First-principles data

compound, symmetry, case, theory, remark, result
TiTaCo2, #123, "(110) facet, 4.0 Å thick layer", DFT-r2SCAN, -, γ_surf 2.30 J/m^2
Ru2PtNiAl4, #123, "(110) facet, 6.4 Å thick layer", DFT-HSE06, -, workfunction 4.83 eV
Ti6FeIn2, #189, -, r2SCAN-L, -, "near-Fermi-level density of states (DOS, window half-width ≈ 0.4 eV) 1.199 states/eV per atom"
WPtNi, #107, "(110) facet, 9.6 Å thick layer", DFT (LDA), -, "near-Fermi-level density of states (DOS, window half-width ≈ 0.2 eV) 0.951 states/eV per atom"
AlGeTe3, -, "neutral Te vacancy in a sheet, 40-atom cell", DFT (LDA), -, E_vac − E_VBM 5.56 eV
CsCrTe2, #166, "neutral tellurium-on-chromium antisite defect, 28-site supercell, all Δμ = 0 relative to the elemental phases", PET-OMat-S (machine-learned potential), -, defect formation energy 1.14 eV
In7P4As3, Cm, "neutral In vacancy (site 1 of 7), 42-atom cell, from the pure elements", DFT-PBEsol, doubtful, defect formation energy 3.74 eV
WRuNi2, #119, -, DFT-PBEsol, -, Debye temperature from elastic constants 426.3 K
Pd2Ag5, #15, -, DFT-PBEsol, without LO-TO splitting, highest phonon wavenumber at q = 0 (without LO–TO splitting) 192 1/cm
orthorhombic EuCoO3, -, "(001) facet, 10.5 Å thick layer", DFT-HSE06, -, magnetization M 1.40 μB/atom
W2S3Te, #12, "2D slab, N = 3 layers", r2SCAN+D3(BJ), doubtful, electron affinity 4.49 eV
monoclinic Nb6C5, -, "lead incorporated on the niobium sublattice (site 2 of 2), on 1 of 18 sublattice sites", DFT-r2SCAN, -, cell length a 5.543 angstrom; b-axis lattice constant 9.558 angstrom; c 5.522 angstrom; average of the 5 shortest interatomic distances from the doping site 2.511 angstrom; ΔV/V (per-atom volumes) 2.213 %
Ti4Ru5Si, #123, -, vdW-DF-cx, -, "near-Fermi-level density of states (DOS, window half-width ≈ 0.4 eV) 0.265 states/eV per atom"
TiRu6Al5, #65, -, PET-MAD-S 1.6 (machine-learned potential), without LO-TO splitting, highest phonon wavenumber at q = 0 (without LO–TO splitting) 361 1/cm
Sn5Ge5Si2, #156, "lead incorporated on the germanium sublattice (site 1 of 5), on 1 of 15 sublattice sites", DFT-r2SCAN, -, cell length a 4.256 angstrom; c 21.20 angstrom; average of the 4 shortest interatomic distances from the doping site 2.817 angstrom; ΔV/V (per-atom volumes) 1.726 %
W3Al8, -, "(100)-oriented film, ~13 Å thick ({320} of the parent tetragonal lattice), outermost Al replaced by Cu", DFT-PBEsol, -, mean nearest-neighbour distance 2.609 angstrom; distance between the outermost atomic planes 12.48 angstrom; substituent–host nearest-neighbor distance in the film 2.471 angstrom
Nb2Sn3S6Se4, P1, "V substituting for Sn (next to 4 S and 2 Se), 1 in 6", DFT (LDA), "doubtful: the moment doesn't fit the electron count, so bands are partly filled on this k-mesh", total spin moment per cell 2.314 μ_B; maximum spin magnetic moment on a single atom 1.568 μ_B
TaNb2Se6H3, #8, -, r2SCAN+D3(BJ), doubtful, CBM effective mass 0.60 mₑ
Ta5Nb2MoC8, Pm, -, DFT-HSE06, -, "near-Fermi-level density of states (DOS, window half-width ≈ 0.4 eV) 0.531 states/eV per atom"
pyrochlore indium disilicate, -, "cadmium incorporated on the indium sublattice, on 1 of 8 sublattice sites", DFT-HSE06, doubtful: it includes the strain energy of another functional's geometry, substitutional energy 3.28 eV
V6CrMo4In, #44, -, SevenNet-l3i5 (machine-learned potential), -, mean atomic volume 14.6 Å³/atom
suredaite (PbSnS3), -, "bismuth incorporated on the tin sublattice, on 1 of 8 sublattice sites", r2SCAN+rVV10, -, cell length a 8.766 angstrom; b-axis lattice constant 3.839 angstrom; c 14.09 angstrom; average of the 6 shortest interatomic distances from the doping site 2.719 angstrom; ΔV/V (per-atom volumes) 0.821 %
Hf2CSn, #160, -, DFT-PBEsol, -, "near-Fermi-level density of states (DOS, window half-width ≈ 0.2 eV) 0.352 states/eV per atom; average band velocity magnitude at EF 6.194 10⁵ m/s"
SrTiSn3, #194, "(11-20) facet, 13.8 Å thick layer", r2SCAN+SOC, doubtful: it includes the strain energy of another functional's geometry, γ_surf 0.97 J/m^2
LiBiF4, #88, "(001) facet, 8.4 Å thick layer", DFT-HSE06, -, theoretical energy gap 5.97 eV
RbSc5Te8, #12, -, DFT-HSE06, -, theoretical widest band gap in the vicinity of the Fermi level 1.097 eV; theoretical energy gap between occupied and unoccupied states 1.097 eV
Mo2As3, #12, -, DFT-HSE06, -, "near-Fermi-level density of states (DOS, window half-width ≈ 0.4 eV) 0.258 states/eV per atom"
Zr6C5O, #12, -, DFT-PBEsol, without LO-TO splitting, highest phonon wavenumber at q = 0 (without LO–TO splitting) 652 1/cm
Zr8Ga4B3C, R-3m, -, DFT-r2SCAN, -, formation energy per atom -0.62 eV/atom
CrMnAl2, #99, -, vdW-DF, -, theoretical energy gap 0.00 eV
NiPt, #141, "(001) facet, 5.7 Å thick layer", DFT-HSE06, doubtful: it includes the strain energy of another functional's geometry, γ_surf 1.77 J/m^2
CuAlSeTe, #9, "phosphorus incorporated on the tellurium sublattice, on 1 of 10 sublattice sites", DFT-HSE06, -, theoretical energy gap between occupied and unoccupied states 0.000 eV